Calculated properties

crystal, case, method, remark, result
4H-SiC (P63mc) with As on 2.08% of the C sites (1.0×10²¹ cm⁻³), "periodic array of neutral dopants, site beside 4 Si (hexagonal), at the undoped r2SCAN lattice, site symmetry 3m, no spin-orbit coupling", LAK on r2SCAN geometries, "the same calculation in HSE06 missed its lab check; another form is close in energy, and other methods may prefer it", "optical effective mass for E ∥ c (pure host, rigid bands, equal electron count) 0.625 m₀; optical mass tensor component normal to c for undoped host bands rigidly filled to the same electron density 0.387 m₀"
NO over Ru(0001) partly covered by a (2×2) O adlayer of one-quarter monolayer in hcp threefold hollows, molecularly adsorbed at 0.99 per nm², RPBE, -, shortest bond length between an N atom of the adsorbate and an Ru atom of the surface 1.76 Å
non-crystalline Al2O3 with 7.2 surface OH groups per square nanometer, "reaction SiMe2(tBu)(NMe2) → SiMe2(tBu)* + NMe2* (SiMe2(tBu)(NMe2) = (tert-butyl)(dimethylamino)dimethylsilane), 1.11 nm² surface unit cell", rev-vdW-DF2//r2SCAN+rVV10, r2SCAN+rVV10 missed its lab check on barriers; a lower path may exist; one patch of a glass that a learned potential made; other bonds change too; the slab has a lower form, activation energy from the adsorbed state 2.08 eV; apparent barrier (transition state vs. separated reactants) 1.10 eV
the reaction Rh(cod)(Cp)* → Rh(cod)* + (Cp)* on Rh(111) precovered with 5.1 O per nm², "1.57 nm² cell, cod: 1,5-cyclooctadiene", harmonic transition-state theory on optB88-vdW//rev-vdW-DF2, "the same calculation in rev-vdW-DF2 missed its lab check on clean surfaces' barriers; the saddle is mainly another motion than the bond's breaking; may be too fast, as any rise to the separated fragments isn't counted", log10 of the forward rate constant in s⁻¹ at 200 °C 7.4; log10 of the forward rate constant in s⁻¹ at 300 °C 8.3; log10 of the forward rate constant in s⁻¹ at 400 °C 8.8